First-principles data

## P4/nmm ZrSiSe(001) grown on Pm-3m KMgH3(100)
r2SCAN+rVV10 results
shortest film–substrate distance: 3.28 Å
potential step due to the interface dipole: 1.20 eV